| Crystal | Space group | System | Theory | Density of electronic states g(E) within roughly 0.2 eV on either side of the Fermi level [states/eV per atom] |
|---|---|---|---|---|
| monoclinic copper difluoride | P2₁/c | (001) facet, 9.4 Å thick film | DFT (r2SCAN) | 0.731 |